Crystal, System, Functional, Remark, Result
V_O in a-Ga-Zn-O (Ga:Zn = 2:1), "sample #4, 168 atoms", HSE06 (relaxed in HSE06), a learned potential made the glass; not checked against measurements; the RPA puts such levels lower in energy, "+2/0 transition level depth below the conduction band edge, from the global-minimum site of each charge state 0.39 eV"
substitutional N at the O site in a-InGaZnO with In:Ga:Zn = 1:4:1, "O site originally coordinated by three Ga at 1.85, 1.90 and 2.13 Å and one Zn at 2.20 Å", r²SCAN, "a learned potential made the glass; not checked against measurements, and a related check on crystals missed; the RPA puts such levels lower in energy; one site in one model; includes a lasting rearrangement of the glass", Ec − ε(+1/-1) 0.68 eV
N on O's site in amorphous In-Ga-Zn oxide (In:Ga:Zn = 3:1:1), "at an O site originally bonded to In at 2.06 Å, In at 2.06 Å, In at 2.17 Å", r²SCAN, "a learned potential made the glass; not checked against measurements, and a related check on crystals missed; a single hole may be bound too weakly; one site in one model", Ec − ε(+1/0) 0.48 eV; Ec − ε(0/-1) 0.19 eV; ε(+1/0) − Ev 0.72 eV; ε(0/-1) − Ev 1.00 eV
substitutional N on the O site in amorphous In-Ga-O (In:Ga = 1:5), "3-fold O site, pre-defect bonds to Ga of 1.83/1.95/1.95 Å", r²SCAN, "a learned potential made the glass; not checked against measurements, and a related check on crystals missed; the RPA puts such levels lower in energy; one site in one model", Ec − ε(+1/-1) 0.55 eV
N on O's site in amorphous In-Ga-Zn oxide (In:Ga:Zn = 1:1:4), "at an O site originally bonded to Ga at 1.82 Å, Zn at 1.89 Å, Zn at 1.92 Å", r²SCAN, "a learned potential made the glass; not checked against measurements, and a related check on crystals missed; a single hole may be bound too weakly; one site in one model; the holes would rather be in the valence band", Ec − ε(+1/0) 1.57 eV; ε(+1/0) − Ev -0.32 eV
interstitial O in amorphous InGaZnO4 of low density (5.24 g/cm³), "at a site where it rests at charge 0 as a peroxide ion, with O bonded to Ga at 1.86 Å, In at 2.18 Å, and O bonded to Zn at 2.02 Å, In at 2.18 Å", HSE06 (relaxed in HSE06), "a learned potential made the glass; not checked against measurements, and a related check on crystals missed; the RPA puts such levels lower in energy; one site in one model", Ec − ε(0/-2) 0.94 eV
"oxygen interstitial defect in a-In-Zn-O, In/Zn = 1/2", "at a site where it rests at charge 0 as a peroxide ion, with O bonded to Zn at 1.95 Å, Zn at 2.30 Å, In at 2.31 Å, and O bonded to Zn at 1.93 Å, Zn at 2.11 Å, Zn at 2.41 Å", HSE06, "a learned potential made the glass; not checked against measurements, and a related check on crystals missed; the RPA puts such levels lower in energy; one site in one model", Ec − ε(0/-2) 0.55 eV
substitutional N at the O site in a-InGaZnO with In:Ga:Zn = 3:2:1, at an O position whose bonds measured 1.88 and 1.89 Å to Ga and 2.25 and 2.29 Å to In before the defect was created, r²SCAN, "a learned potential made the glass; not checked against measurements, and a related check on crystals missed; the RPA puts such levels lower in energy; one site in one model", Ec − ε(+1/-1) 0.62 eV
substitutional N at the O site in a-InGaZnO with In:Ga:Zn = 4:1:1, "at an O position whose bonds to In were 2.14, 2.18, 2.24 and 2.40 Å long before the defect was created", r²SCAN, "a learned potential made the glass; not checked against measurements, and a related check on crystals missed; the RPA puts such levels lower in energy; one site in one model", Ec − ε(+1/-1) 0.48 eV
"oxygen interstitial defect in a-Ga-Zn-O, Ga/Zn = 1/2", "site with a peroxo group for q = 0, binding Ga (1.95 Å) and two Zn (2.07, 2.25 Å) through one O, and two Zn (2.07, 2.09 Å) through the other", HSE06 (relaxed in HSE06), "a learned potential made the glass; not checked against measurements, and a related check on crystals missed; the RPA puts such levels lower in energy; one site in one model", Ec − ε(0/-2) 1.52 eV
"oxygen interstitial defect in a-In-Zn-O, In/Zn = 1/3", "at a site where it rests at charge 0 as a peroxide ion, with O bonded to Zn at 2.07 Å, In at 2.28 Å, In at 2.41 Å, and O bonded to Zn at 2.05 Å, Zn at 2.10 Å, In at 2.22 Å", HSE06 (relaxed in HSE06), "a learned potential made the glass; not checked against measurements, and a related check on crystals missed; one site in one model; includes a lasting rearrangement of the glass", Ec − ε(0/-1) 0.60 eV; ε(0/-2) − Ev 1.32 eV; ε(0/-1) − Ev 1.42 eV
substitutional Cl at the O site in a-InGaZnO with In:Ga:Zn = 1:3:6, "oxygen site, original nearest neighbors: Ga 1.84 Å, Zn 1.99 Å, Zn 2.01 Å, Zn 2.07 Å", HSE06 (relaxed in HSE06), a learned potential made the glass; not checked against measurements; one site in one model, Ec − ε(+1/-1) -0.60 eV